We ran r²SCAN on ScNi4As2 (P42/mnm) and found that its atomic volume is 13.2 Å^3/atom.

When tetragonal MgCd4Te5 (I-4m2) is calculated with r²SCAN and r²SCAN+rVV10 (remark: signs depend on the cell's orientation), the electronic contribution to the Pockels coefficient r51 is 4.20 pm/V and the electronic contribution to the Pockels coefficient r13 is 4.13 pm/V.